DFT results

Within DFT (PBEsol), ordered Ba0.5Sr0.5C2 (No. 2) is found to have a bulk modulus K of 46 GPa.
Within PET-MAD-S 1.6 (machine-learned potential), Ir4PtAl5 (No. 123) (remark: doubtful: it relaxed to a cell whose proportions differ from the given one's by over 8%) is found to have a bulk modulus K of 195 GPa.
YGaO3 (No. 161) was studied in DFT (PBEsol), where its bulk modulus K equals 146 GPa.
EuLa2O4I (No. 123) was studied in r2SCAN meta-GGA, where its bulk modulus K equals 59 GPa.
Within PET-OMat-S (machine-learned potential), TiMoRu6 (No. 123) is found to have a bulk modulus K of 251 GPa.
Within DFT (PBEsol), Ba2BiO6 (No. 225) is found to have a bulk modulus K of 52 GPa.
V2W3C2N3 (No. 187) was studied in MACE-MPA-0 (machine-learned potential), where its bulk modulus K equals 393 GPa.
Ti4HfRu (No. 123) was studied in DFT (PBEsol), where its bulk modulus K equals 137 GPa.
Within MACE-MPA-0 (machine-learned potential), HfTa3Pd2Si4 (No. 8) is found to have a bulk modulus K of 240 GPa.
Sr2NiZnN (P4/mmm) was studied in DFT (PBEsol), where its bulk modulus K equals 63 GPa.
ordered In0.125Ga0.125Al0.75N (No. 156) was studied in PET-MAD-S 1.6 (machine-learned potential), where its bulk modulus K equals 183 GPa.
Within PET-OMat-S (machine-learned potential), SrMg6Ga2 (P4/mmm) is found to have a bulk modulus K of 37 GPa.
Within Stillinger-Weber (force field), Cd4Zn3S6Se (No. 160) is found to have a bulk modulus K of 74 GPa.
ordered Mg0.5Hg0.5S0.75Se0.25 (No. 156) was studied in DFT (PBEsol), where its bulk modulus K equals 55 GPa.
Within PET-OMAD-S (machine-learned potential), zinc-blende MgTe is found to have a bulk modulus K of 41 GPa.
HfMnGa (I4mm) was studied in PET-OMat-S (machine-learned potential), where its bulk modulus K equals 164 GPa.